DFT results

* BiSbTe₃ [P2/m, no. 10], point defect Ru(Bi), ordered alloy: HSE06 hybrid DFT (remark: an unsure finite-size correction; spin-orbit coupling matters here, and is left out; less sure for a partly filled d or f shell; this method missed its lab check) transition level above valence band (0/-1) 0.03 eV, transition level below conduction band (0/-1) 0.60 eV